Q: What does HSE06@PBE give for Mg<sub>3</sub>Zn<sub>3</sub>S<sub>5</sub>Se in P3m1, no. 156 (-2.25% uniaxial deformation along [11-20])?
A: The calculated band gap is 2.78 eV.

Task: estimate the TPSS result for In<sub>3</sub>GaAsSb<sub>3</sub> in Pmm2, no. 25 (+1.8% shear, axes [100] and [010]).
Answer: calculated band gap 0.00 eV

Task: estimate the PBE result for TiHf<sub>2</sub>TaO<sub>8</sub> in Pmmm, no. 47.
Answer: calculated band gap 0.00 eV

Task: estimate the HSE06 result for PbGeSi<sub>10</sub> in Cm, no. 8.
Answer: calculated band gap 0.48 eV

Q: What does HSE06 give for ZrSi<sub>3</sub>O<sub>8</sub> in R3m, no. 160?
A: The calculated band gap is 6.06 eV.

Q: What does LDA give for Sn2SiGe3 in P3m1 (+2% biaxial strain in the (0001) plane, other dimensions held)?
A: The calculated band gap is 0.00 eV.

Q: What does PW91 give for PdNiSi<sub>2</sub> in P2<sub>1</sub>/m, no. 11 (biaxially strained by +0.75% in the (001) plane)?
A: The calculated band gap is 0.00 eV.

Task: estimate the GW (G₀W₀@PBE) result for K2Ca2AsSb in P4mm.
Answer: calculated band gap 1.90 eV

Q: What does HSE06@PBE give for Mg<sub>2</sub>ZnO<sub>3</sub> in P-6m2, no. 187 (+2.4% uniaxial deformation along [1-100])?
A: The calculated band gap is 3.49 eV.

Q: What does HSE06@PBE give for BaFCl in P4/nmm, no. 129 (fixed SrFCl cell)?
A: The calculated band gap is 6.48 eV.

Q: What does r2SCAN give for ordered W<sub>0.5</sub>Mo<sub>0.5</sub>Te<sub>2</sub> in P-6m2, no. 187 (biaxially strained by -3% in the (0001) plane)?
A: The calculated band gap is 0.72 eV.

Q: What does GW (G₀W₀@PBE) give for ZrOS in P-4m2 (at 15 GPa)?
A: The calculated band gap is 2.56 eV.

Q: What does r2SCAN give for K2PbClF6 in Fm-3m (at 0.5 GPa)?
A: The calculated band gap is 0.00 eV.

Task: estimate the HSE06@PBE result for Ge<sub>2</sub>HfSiN<sub>4</sub>O<sub>2</sub> in P1, no. 1 (+2% strain along [010], no Poisson relaxation).
Answer: calculated band gap 4.00 eV

Q: What does HSE06@PBE give for Li8GeO6 in R-3?
A: The calculated band gap is 5.95 eV.

Task: estimate the HSE06@PBE result for ordered InP<sub>0.5</sub>As<sub>0.5</sub> in P3m1, no. 156.
Answer: calculated band gap 0.75 eV

Q: What does PBEsol give for In<sub>2</sub>GaBAs<sub>4</sub> in I-4, no. 82 (biaxially strained by -1% in the (100) plane)?
A: The calculated band gap is 0.46 eV.

Task: estimate the HSE06@PBE result for Sn2OF2 in C2/m (-2.25% uniaxial strain along [001]).
Answer: calculated band gap 3.19 eV

Q: What does optB88-vdW give for B1 ZnS?
A: The calculated band gap is 0.00 eV.
In experiments on ZnS (β (cubic)), the band gap is 3.6 eV (direct).

Task: estimate the HSE06@PBE result for In<sub>3</sub>Al<sub>3</sub>P<sub>4</sub>As<sub>2</sub> in Cm, no. 8 (+1.6% biaxial (010) strain at constant perpendicular cell length).
Answer: calculated band gap 1.90 eV

Task: estimate the HSE06@PBE result for ordered Hf<sub>0.75</sub>Zr<sub>0.25</sub>O<sub>2</sub> in Amm2, no. 38.
Answer: calculated band gap 6.38 eV

Q: What does PW91 give for WMoN<sub>3</sub>F<sub>3</sub> in Cm, no. 8 (biaxially strained by -2.4% in the (100) plane)?
A: The calculated band gap is 0.00 eV.

Task: estimate the LDA result for RuNi<sub>3</sub>Si<sub>4</sub> in Pm, no. 6 (biaxially strained by +0.5% in the (001) plane).
Answer: calculated band gap 0.00 eV

Task: estimate the PBEsol result for PtRh<sub>2</sub>Ni<sub>3</sub>Al<sub>6</sub> in Pmm2, no. 25 (biaxially strained by +4.5% in the (100) plane).
Answer: calculated band gap 0.00 eV